NiAs-type BiNi (+1.6% equibiaxial strain in (11-20)) was studied in DFT (PBEsol), where its DOS within ~0.2 eV of E_F equals 0.637 states/eV per atom, its ΔE vs. the undeformed cell equals 4.024 meV atom⁻¹ and its mean in-plane stress (negative in compression) equals 2.171 GPa. MgZn2S3 (Cc) was studied in MACE-MPA-0 (machine-learned potential), where its ΔE relative to the Imm2 configuration equals -0.129 meV atom⁻¹. A sheet of S2Zr was studied in DFT (PBE) (remark: without LO-TO splitting), where its highest optical phonon frequency at Γ equals 337 cm^-1. CdCu3O4 (Pm) was studied in r2SCAN meta-GGA, where its DOS at E_F equals 0.534 states/eV per atom. Within SevenNet-l3i5 (machine-learned potential), trigonal GeSSr3 (P3m1) (+3% equibiaxial strain in (0001)) is found to have a ΔE vs. the undeformed cell of 11.48 meV atom⁻¹ and a mean in-plane stress (negative in compression) of 1.684 GPa. Within MACE-MPA-0 (machine-learned potential), trigonal CN3Ti4 (P-3m1) is found to have a V/N of 9.9 Å³/atom. BaCa2S3 (P-3m1) (on the lattice of BaSr2S3) was studied in RPBE, where its theoretical band gap equals 2.45 eV. rhombohedral ordered GaSe0.5S0.5 (R3m) (under an applied pressure of 6 GPa) was studied in PBE+D3, where its V/N equals 20.6 Å³/atom. rhombohedral Al2NP (R3m) (+1.5% biaxial strain in (0001), no Poisson relaxation) was studied in DFT (PBE), where its mean nearest-neighbour (NN) spacing equals 2.054 Å, its shortest N–neighbor distance in the first coordination shell equals 1.916 Å and its maximum first-shell N–neighbour separation r_max equals 2.107 Å. CsCl-type AlRu was studied in AM05, where its DOS within ~0.2 eV of E_F equals 0.774 states/eV per atom and its ⟨v_F⟩ equals 5.698 10⁵ m/s. Within DFT (PBE), InGa2AlSb4 (Cm) (+0.5% uniaxial strain along [100]) is found to have a maximum first-shell Al–neighbour separation r_max of 2.727 Å and an average strain perpendicular to the loading direction of -0.104 %. Within HSE06@PBE, tetragonal ordered Sn0.0625Ge0.0625Si0.875 (P-42m) ([001] axis strained uniaxially by +1.5%) is found to have a theoretical band gap of 0.82 eV. orthorhombic ordered Hf0.75Ti0.25N (Cmmm) (-2% equibiaxial strain in (100)) was studied in r2SCAN meta-GGA, where its V/N equals 10.8 Å³/atom. Within rev-vdW-DF2, orthorhombic F2Ge (Pnma) is found to have a ρ of 3.834 g/cm^3, a mean nearest-neighbour (NN) spacing of 1.904 Å, an a-axis lattice constant of 8.338 Å, a b-axis lattice constant of 5.310 Å, a c-axis lattice parameter of 4.329 Å and a shortest interatomic distance involving Ge of 1.859 Å. In experiments on F2Ge (orthorhombic, P212121), the density is 3.64 g/cm³ (298 K). Within vdW-DF-cx, tetragonal O6Pb2SnTi (P4/mmm) (remark: doubtful) is found to have a reciprocal of the direction-averaged inverse hole effective mass of 1.436 m₀. monoclinic ordered ScGa0.5Al0.5O3 (Cm) was studied in optB88-vdW, where its theoretical minimum direct band gap equals 2.862 eV.